DFT results

## amorphous gallium zinc oxide with an atomic Ga:Zn ratio of 5:1, 102 O atoms, non-defective cell, melt-quench realization 3
HSE06 on r2SCAN geometries results
remark: such values missed their lab check; a learned potential made the glass
overall mean magnitude of the ¹⁷O NMR quadrupolar coupling C_Q: 5.05 MHz
site-averaged magnitude of the ¹⁷O NMR quadrupolar coupling C_Q (3 sites with 2 metal atoms in the first coordination shell): 5.24 MHz
site-averaged magnitude of the ¹⁷O NMR quadrupolar coupling C_Q (84 sites with 3 metal atoms in the first coordination shell): 5.37 MHz
site-averaged magnitude of the ¹⁷O NMR quadrupolar coupling C_Q (15 sites with 4 metal atoms in the first coordination shell): 3.20 MHz

## amorphous gallium zinc oxide with an atomic Ga:Zn ratio of 1:5, 78 O atoms, non-defective cell, melt-quench realization 3
HSE06 on r2SCAN geometries results
remark: such values missed their lab check; a learned potential made the glass
overall mean magnitude of the ¹⁷O NMR quadrupolar coupling C_Q: 3.05 MHz
site-averaged magnitude of the ¹⁷O NMR quadrupolar coupling C_Q (16 sites with 3 metal atoms in the first coordination shell): 4.76 MHz
site-averaged magnitude of the ¹⁷O NMR quadrupolar coupling C_Q (60 sites with 4 metal atoms in the first coordination shell): 2.60 MHz